Simulation summary

a shorted capacitor of tetragonal (P4mm) BaTiO3 (001) between SrO-ended SrRuO3(001) electrodes, 17 cation planes thick, ending in TiO2, at -2% biaxial strain, cubic perovskite SrRuO3 strained to fit the film, abrupt single-domain model, planes counted from the interface that the polarization points away from; r2SCAN+rVV10 (remark: not checked against measurements); layer-projected DOS at the Fermi energy, cation layer 1: 0.010 per eV per cation; layer-projected DOS at the Fermi energy, cation layer 2: 0.00092 per eV per cation; layer-projected DOS at the Fermi energy, cation layer 3: 8.2e-05 per eV per cation; layer-projected DOS at the Fermi energy, cation layer 4: 5.7e-06 per eV per cation; layer-projected DOS at the Fermi energy, cation layer 5: 1.9e-06 per eV per cation; layer-projected DOS at the Fermi energy, cation layer 6: 8e-08 per eV per cation
bond-breaking step N2H4* → NH2NH* + hydrogen adatom on iridium (111) with a preadsorbed NH density of 3.9 nm⁻², surface cell area 1.03 nm²; RPBE//rev-vdW-DF2 (remark: the layer has a lower arrangement that the search missed; the search may have missed a lower arrangement of the layer; any barrier to entering the layer is left out); transition-state energy relative to the gas-phase reactant: 0.51 eV
hydrogenated amorphous silicon nitride (SiN:H) with 20% H (modelled as Si44N62H26), reaction Si-H + CH3OH → Si-OCH3 + H2 of one molecule with one Si-H bond, at one 1.48 Å bond picked as typical, with the attacked Si bonded to 1 H and 3 N, and the leaving H to 1 Si; PBE0-D3(BJ) on r2SCAN+rVV10 geometries (remark: the glass is a bond-switching model); calculated zone-centre energy gap of the cell prior to the molecule's arrival: 6.19 eV; calculated Γ–Γ gap of the periodic cell at the reactant-complex geometry: 6.17 eV; calculated band gap E_g at Γ for the transition structure: 6.00 eV; calculated Γ–Γ gap of the periodic cell in the product configuration: 6.21 eV
F on Se's site in free-standing monolayer 2H-MoSe2; HSE06 hybrid DFT (remark: such values missed their lab check); (+1/0) donor level above the valence band: 0.89 eV; (+1/0) donor level below the conduction band: 1.09 eV; absolute (+1/0) transition level (vacuum level = 0): -4.83 eV